First-principles data

According to transition-state theory on PBEsol, an individual Pt adatom at the Zr(0001) B-step with triangular microfacets (remark: the same calculation in r2SCAN+rVV10 missed its lab check on barriers) has a hopping rate per path for step descent at 25 °C of 1.3e-13 s⁻¹, a hopping rate per path for step descent at 100 °C of 1.5e-08 s⁻¹, a hopping rate per path for step descent at 250 °C of 0.0089 s⁻¹ and a hopping rate per path for step descent at 400 °C of 14 s⁻¹.

According to transition-state theory on r2SCAN+rVV10 with PBEsol's prefactor, an isolated Mg adatom at a close-packed step edge of Nb(110) (remark: this method missed its lab check on barriers; the program warned about an electronic state; the slab's magnetism may be an artefact) has a hopping rate per path for step descent at 25 °C of 1200 s⁻¹, a hopping rate per path for step descent at 100 °C of 89000 s⁻¹, a hopping rate per path for step descent at 250 °C of 1.2e+07 s⁻¹ and a hopping rate per path for step descent at 400 °C of 1.9e+08 s⁻¹.

According to transition-state theory on RPBE with PBEsol's prefactor, a lone Ta adatom at a square-microfaceted A step on Rh(111) (remark: the same calculation in r2SCAN+rVV10 missed its lab check on barriers; the adatom is metastable, as it's lower once it enters or rearranges the surface) has a hopping rate per path for step descent at 25 °C of 7.9e-09 s⁻¹, a hopping rate per path for step descent at 100 °C of 0.00010 s⁻¹, a hopping rate per path for step descent at 250 °C of 4.9 s⁻¹ and a hopping rate per path for step descent at 400 °C of 1900 s⁻¹.

At the transition-state theory on r2SCAN+rVV10 level, a lone Ru adatom at a square-microfaceted A step on Os(0001) (remark: this method missed its lab check on barriers) shows a hopping rate per path for step descent at 25 °C of 0.022 s⁻¹, a hopping rate per path for step descent at 100 °C of 17 s⁻¹, a hopping rate per path for step descent at 250 °C of 32000 s⁻¹ and a hopping rate per path for step descent at 400 °C of 2.1e+06 s⁻¹.

At the transition-state theory on r2SCAN+rVV10 level, a single Mg adatom at a B step (with a triangular microfacet) of Ir(111) (remark: this method missed its lab check on barriers; the program warned about an electronic state) shows a hopping rate per path for step descent at 25 °C of 310000 s⁻¹, a hopping rate per path for step descent at 100 °C of 8e+06 s⁻¹, a hopping rate per path for step descent at 250 °C of 3.3e+08 s⁻¹ and a hopping rate per path for step descent at 400 °C of 2.6e+09 s⁻¹.

At the transition-state theory on r2SCAN+rVV10 level, an individual Zr adatom at the Al(111) B-step with triangular microfacets (remark: this method missed its lab check on barriers; the adatom is metastable, as it's lower once it enters or rearranges the surface) shows a hopping rate per path for step descent at 25 °C of 3.4e-05 s⁻¹, a hopping rate per path for step descent at 100 °C of 0.081 s⁻¹, a hopping rate per path for step descent at 250 °C of 560 s⁻¹ and a hopping rate per path for step descent at 400 °C of 75000 s⁻¹.

At the transition-state theory on PBEsol with r2SCAN+rVV10's prefactor level, a single Ta adatom at a close-packed step of Pt(100) (remark: the same calculation in r2SCAN+rVV10 missed its lab check on barriers; the adatom is metastable, as it's lower once it enters or rearranges the surface) shows a hopping rate per path for step descent at 25 °C of 2e-28 s⁻¹, a hopping rate per path for step descent at 100 °C of 2.4e-20 s⁻¹, a hopping rate per path for step descent at 250 °C of 3.8e-11 s⁻¹ and a hopping rate per path for step descent at 400 °C of 4.8e-06 s⁻¹.

At the transition-state theory on RPBE level, an isolated Ti adatom at a close-packed step edge of Ni(100) (remark: the same calculation in r2SCAN+rVV10 missed its lab check on barriers) shows a hopping rate per path for step descent at 25 °C of 3.8e-08 s⁻¹, a hopping rate per path for step descent at 100 °C of 0.00037 s⁻¹, a hopping rate per path for step descent at 250 °C of 13 s⁻¹ and a hopping rate per path for step descent at 400 °C of 4400 s⁻¹.